ReMo3S6Se2 (space group Cm), V_Mo[0] (site 2 of 3), 24-atom supercell, elemental reference states; r²SCAN+D3(BJ); formation energy 5.81 eV
Al2Au2Pr (space group P4/nmm); GGA-PBEsol; magnetization M 0.46 μ_B/atom